[the RPA on formation and cohesion (on PBEsol's orbitals)] hexagonal YPdAs (P6̄2m, no. 189) (remark: from grey As): RPA energy of formation ΔE_f = -1.29 eV atom⁻¹
[the RPA on formation and cohesion (on PBEsol's orbitals)] monoclinic ordered PtSn₀.₅Si₀.₅ (P2₁/m, no. 11) (remark: from white Sn): RPA energy of formation ΔE_f = -0.59 eV atom⁻¹
[the RPA on formation and cohesion (on PBEsol's orbitals)] orthorhombic silicon mononitride (Cmc2₁, no. 36): RPA energy of formation ΔE_f = -0.87 eV atom⁻¹, RPA cohesive energy = 5.45 eV atom⁻¹
[the RPA on formation and cohesion (on PBEsol's orbitals)] ZrTiSi2 (Pmc21) (remark: from hcp Zr and hcp Ti): RPA energy of formation ΔE_f = -0.80 eV atom⁻¹
[the RPA on formation and cohesion (on PBEsol's orbitals)] rhombohedral lithium zirconium chloride (R3̄, no. 148) (remark: from hcp Zr): RPA energy of formation ΔE_f = -2.02 eV atom⁻¹
[the RPA on formation and cohesion (on PBEsol's orbitals)] tetragonal calcium nitride fluoride (I4₁/amd, no. 141): RPA energy of formation ΔE_f = -2.12 eV atom⁻¹, RPA cohesive energy = 4.23 eV atom⁻¹
[the RPA on formation and cohesion (on PBEsol's orbitals)] Sr2RuN2 (I4/mmm): RPA energy of formation ΔE_f = -0.49 eV atom⁻¹, RPA cohesive energy = 4.31 eV atom⁻¹
[the RPA on formation and cohesion (on PBEsol's orbitals)] trigonal CaBe₂As₂ (P3̄m1, no. 164) (remark: from grey As): RPA energy of formation ΔE_f = -0.73 eV atom⁻¹
[the RPA on formation and cohesion (on PBEsol's orbitals)] tetragonal SrTiN₂ (P4/nmm, no. 129) (remark: from hcp Ti): RPA energy of formation ΔE_f = -1.42 eV atom⁻¹
[the RPA on formation and cohesion (on PBE's orbitals)] rhombohedral MgTiN₂ (R3̄m, no. 166): RPA energy of formation ΔE_f = -1.42 eV atom⁻¹, RPA cohesive energy = 5.28 eV atom⁻¹
[the RPA on formation and cohesion (on PBEsol's orbitals)] monoclinic Li₄Ga₃H₁₂(BH₄) (Cm, no. 8): RPA energy of formation ΔE_f = -0.16 eV atom⁻¹, RPA cohesive energy = 2.53 eV atom⁻¹
[the RPA on formation and cohesion (on PBE's orbitals)] tetragonal BaOsH₈ (I4̄m2, no. 119): RPA energy of formation ΔE_f = -0.28 eV atom⁻¹, RPA cohesive energy = 3.15 eV atom⁻¹
[the RPA on formation and cohesion (on PBEsol's orbitals)] Na2MgI4 (I-4): RPA energy of formation ΔE_f = -1.33 eV atom⁻¹, RPA cohesive energy = 2.41 eV atom⁻¹
[the RPA on formation and cohesion (on PBEsol's orbitals)] orthorhombic SrGa₃ (Cmcm, no. 63): RPA energy of formation ΔE_f = -0.48 eV atom⁻¹, RPA cohesive energy = 2.85 eV atom⁻¹
[the RPA on formation and cohesion (on PBEsol's orbitals)] chalcopyrite zinc tin phosphide (I4̄2d, no. 122) (remark: from white Sn): RPA energy of formation ΔE_f = -0.27 eV atom⁻¹ [measured: formation enthalpy = -86.6 kJ/mol]
[the RPA on formation and cohesion (on PBEsol's orbitals)] sudburyite (palladium antimonide) (P6₃/mmc, no. 194): RPA energy of formation ΔE_f = -0.47 eV atom⁻¹, RPA cohesive energy = 3.58 eV atom⁻¹
[the RPA on formation and cohesion (on PBEsol's orbitals)] tetragonal ScNiC₂ (P4/nmm, no. 129): RPA energy of formation ΔE_f = -0.34 eV atom⁻¹
[the RPA on formation and cohesion (on PBEsol's orbitals)] orthorhombic titanium diarsenide (Pnma, no. 62) (remark: from hcp Ti and grey As): RPA energy of formation ΔE_f = -0.68 eV atom⁻¹
[the RPA on formation and cohesion (on PBEsol's orbitals)] tetragonal Pd₂CuGa (I4/mmm, no. 139): RPA energy of formation ΔE_f = -0.54 eV atom⁻¹, RPA cohesive energy = 3.77 eV atom⁻¹
[the RPA on formation and cohesion (on PBEsol's orbitals)] tetragonal VTcB₂ (I4₁md, no. 109): RPA energy of formation ΔE_f = -0.63 eV atom⁻¹, RPA cohesive energy = 6.34 eV atom⁻¹
[the RPA on formation and cohesion (on PBEsol's orbitals)] Rh3Be4 (C2/m): RPA energy of formation ΔE_f = -0.62 eV atom⁻¹, RPA cohesive energy = 4.76 eV atom⁻¹
[the RPA on formation and cohesion (on PBEsol's orbitals)] cubic MgRu₂Sb (Fm3̄m, no. 225): RPA energy of formation ΔE_f = -0.25 eV atom⁻¹, RPA cohesive energy = 4.51 eV atom⁻¹
[the RPA on formation and cohesion (on PBEsol's orbitals)] trigonal calcium magnesium nitride (P3̄m1, no. 164): RPA energy of formation ΔE_f = -0.92 eV atom⁻¹, RPA cohesive energy = 3.70 eV atom⁻¹
[the RPA on formation and cohesion (on PBEsol's orbitals)] La3Nb2N6 (I4/mmm): RPA energy of formation ΔE_f = -1.33 eV atom⁻¹
[the RPA on formation and cohesion (on PBEsol's orbitals)] tetragonal Ba₂Hg (I4/mmm, no. 139): RPA energy of formation ΔE_f = -0.40 eV atom⁻¹, RPA cohesive energy = 1.69 eV atom⁻¹
[the RPA on formation and cohesion (on PBEsol's orbitals)] YPd2Sn (Fm-3m) (remark: from white Sn): RPA energy of formation ΔE_f = -0.96 eV atom⁻¹
[the RPA on formation and cohesion (on PBEsol's orbitals)] hexagonal YNiAl (P6̄2m, no. 189): RPA energy of formation ΔE_f = -0.61 eV atom⁻¹
[the RPA on formation and cohesion (on PBEsol's orbitals)] orthorhombic ordered Zr₀.₅Ti₀.₅B₂ (Immm, no. 71) (remark: from hcp Zr and hcp Ti): RPA energy of formation ΔE_f = -1.02 eV atom⁻¹
[the RPA on formation and cohesion (on PBEsol's orbitals)] hexagonal SrSb (P6̄m2, no. 187): RPA energy of formation ΔE_f = -1.07 eV atom⁻¹, RPA cohesive energy = 3.17 eV atom⁻¹
[the RPA on formation and cohesion (on PBEsol's orbitals)] rhombohedral Mg₅I₂O₁₂ (R3̄, no. 148): RPA energy of formation ΔE_f = -1.75 eV atom⁻¹, RPA cohesive energy = 3.74 eV atom⁻¹
[the RPA on formation and cohesion (on PBEsol's orbitals)] NaLi5B2N4 (P-1): RPA energy of formation ΔE_f = -0.83 eV atom⁻¹, RPA cohesive energy = 4.05 eV atom⁻¹
[the RPA on formation and cohesion (on PBEsol's orbitals)] rhombohedral LiPt (R3̄m, no. 166): RPA energy of formation ΔE_f = -0.58 eV atom⁻¹